DFT results

free-standing (112) slab of tetragonal (P42/nmc) ZrO2 with 8 cation layers, indexed on a 3.6 × 3.6 × 5.2 Å cell, with 3 HCl taken up on each face per 37 Å² cell by r2SCAN+rVV10 (remark: not checked against measurements; it may have no barrier to the lower form; only metastable) -> surface energy (mean of both faces, relative to the crystal and free HCl at 0 K) -0.41 J/m², energy relative to the bulk monoclinic (P21/c) phase and free HCl at 0 K -56.2 meV per cation, energy change from the bare film (per HCl taken up, negative if favorable) -1.806 eV, energy above the lowest structure found for this film 13 meV per cation
freestanding (010)-oriented monoclinic HfO2 (P21/c) thin film with a thickness of 6 cation layers, with 2 HF taken up on each face per 26 Å² cell by r2SCAN+rVV10 (remark: not checked against measurements) -> surface energy (mean of both faces, relative to the crystal and free HF at 0 K) -0.88 J/m², energy relative to the bulk monoclinic (P21/c) phase and free HF at 0 K -240.7 meV per cation, energy change from the bare film (per HF taken up, negative if favorable) -2.199 eV
unsupported (110) nanosheet comprising 8 cationic layers of orthorhombic Pca21-Hf0.5Zr0.5O2, polar axis c, Hf and Zr in alternate planes, at +3% biaxial strain, bare by HSE06 on r2SCAN+rVV10 geometries (remark: not checked against measurements) -> surface energy (mean of both faces, relative to the equally strained crystal) 1.45 J/m², energy relative to the bulk monoclinic (P21/c) phase without strain 582.2 meV per cation, energy of the equally strained crystal that it was cut from relative to the bulk monoclinic (P21/c) phase without strain 141.8 meV per cation, magnitude of the difference between its faces' vacuum levels 0.00 eV